DFT results

RPBE on rescaled PBEsol geometries run on W in Im-3m, H atom adsorption on the (110) surface, surface: vicinal (5 4 -1) (no reconstruction), step-edge direction: [1-11], terrace width: 11.6 Å, coverage: 1 H per 8.2 Å of step (remark: the same calculation in r2SCAN+rVV10 missed its lab check) finished: step binding energy (most stable step site vs. most stable terrace site, positive if the step is favored) = 0.26 eV, change in step formation energy per unit length when H moves from a terrace site to a step site = -31 meV/Å, log₁₀ of the step/terrace Boltzmann population ratio per site at 25 °C (lowest-energy site of each, dilute limit) = 4.4, log₁₀ of the step/terrace Boltzmann population ratio per site at 200 °C (lowest-energy site of each, dilute limit) = 2.8, log₁₀ of the step/terrace Boltzmann population ratio per site at 400 °C (lowest-energy site of each, dilute limit) = 1.9